sulvanite Cu3NbTe4 (P-43m), temperature: 600, bands: hse06, doping: 21 | r2SCAN's bands fitted to HSE06's (with spin-orbit coupling) | signed HSE06+SOC energy gap of the underlying bands (negative = overlap) 1.40 eV
tetragonal As1 Cu1 Na1 (P4/nmm) | r²SCAN | volume 18.4 Å³ per atom
tetragonal Ba1 Rh1 Sn3 (I4mm) | r²SCAN | volume-normalized absorption cross-section of a small spherical particle in water, averaged over λ = 700–1350 nm 5.7 μm² per μm³ | volume-normalized absorption cross-section of a small spherical particle in water, averaged over λ = 400–700 nm 18.1 μm² per μm³
orthorhombic Be2 Pd1 S3 (Imm2) | r²SCAN | net magnetic moment μ 0.00 μB per atom
triclinic Br5 K3 N1 Na3 O2 (P1) | r²SCAN | enthalpy of formation -1.61 eV/atom
rhombohedral Li1 Rh2 Ru2 (R-3m) | PBEsol | ω_ln 22.5 meV | λ × mean-squared phonon energy 178 meV²
monoclinic Cu1 Li1 S3 Zr1 (Cm) | r2SCAN+rVV10 (remark: without LO-TO splitting) | highest-frequency Γ mode without LO–TO splitting 492 1/cm
Ti2Al (I4/mmm) | r²SCAN | crystal density 4.10 g/cm³ | energy above the convex hull of competing phases 48 meV/atom | cohesive energy of the solid 4.62 eV/atom | density of states at the Fermi energy 0.52 per eV per atom
tetragonal C2 Hf1 U1 (I41/amd) | r²SCAN | enthalpy of formation -0.63 eV/atom
monoclinic F8 Si1 Sn2 (C2) | r2SCAN+rVV10 | net magnetic moment μ 0.00 μB per atom
tetragonal Au5 Cd8 O2 (I4/mmm) | r²SCAN | theoretical energy gap 0.00 eV
tetragonal Li1 Se2 Tl1 (I-4m2) | r2SCAN, of the electrons alone, at long wavelengths | birefringence 0.205 | refraction index 2.900